First-principles data

According to DFT-r2SCAN, the (10-10) Fe6Si2B surface (space group P-62m) has a surface energy of 2.3 J/m².
According to DFT-r2SCAN, spinel CdCr2S4 (space group Fd-3m) has a formation energy of -1.0 eV per atom.
At the derived from the RPA on formation and cohesion (on r²SCAN's orbitals) level, NaIrF6 (space group R-3) shows a formation energy per F atom by the RPA of -2.46 eV.
According to DFT-r2SCAN, the (210) orthorhombic Fe3B surface has a work function of 3.7 eV.
At the DFT-r2SCAN level, Na3Sc(BO3)2 (space group P21/c) shows a shear modulus of 37 GPa and a Young's modulus of 97 GPa.
According to DFT-HSE06, La3CuSiS7 (space group P63) has a volume of 22 Å³ per atom.
At the PBE0 level, Ba5(BO3)3I (space group C2221) shows a calculated band gap of 6.3 eV.
According to DFT-r2SCAN, the (11-22) Zr5Sn4 surface (space group P63/mcm) has a work function of 4.1 eV.
According to HSE06, with r²SCAN's spin-orbit correction, In2TeS2 (space group Cc) (light: lamp, lifetime: 1, gap: HSE06, bands: semilocal) has a calculated band gap in the cell of 0.98 eV.
According to r²SCAN with spin-orbit coupling in second variation, Fe3Ge2Si (space group P6/mmm) has an orbital moment of the most magnetic atom in r2SCAN of 0.043 μB.
According to DFT-r2SCAN, Ca2NdNbO6 (space group Pc) has a formation energy of -3.4 eV per atom.
At the DFT-r2SCAN level, Nd3Ni2Al5 (space group Immm) shows a shear modulus of 42 GPa and a Young's modulus of 105 GPa.
According to DFT-r2SCAN, LaHg3 (space group P63/mmc) has a density of 11.85 g/cm³, an energy above competing phases of -23 meV/atom, a cohesive energy of 1.84 eV/atom and a states at Fermi level of 0.65 per eV per atom. Experimentally, it has a density of 12.3 g/cm³ (Ni3Sn type, hexagonal, X-ray density, calculated from measured cell).
At the the RPA on the bulk modulus (on r²SCAN's orbitals) level, Ti3NbC4 (space group Cmmm) shows a bulk modulus by the RPA of 273 GPa.
At the DFT-r2SCAN level, Ce2Ni5Ga5 (space group Pmmm) (remark: not an altermagnet) shows a spin polarisation of a current along its best direction of 0.00 %, a largest altermagnetic splitting of 0.00 eV and a mean altermagnetic splitting of 0.000 eV.
At the PBEsol+DMFT at 600 K, paramagnetic level, ZnRuO4 (space group P2/c) (double counting: following, bands: pbesol, kelvin: 600) shows a paramagnet's gap by DMFT of 0.0 eV, a mass enhancement by DMFT of 1.75, an electronic heat capacity coefficient γ by DMFT, per formula unit of 16.5 mJ/(mol K²), a paramagnet's largest lasting local moment along one axis by DMFT of 0.83 μB and a largest instantaneous local moment along one axis by DMFT of 1.86 μB.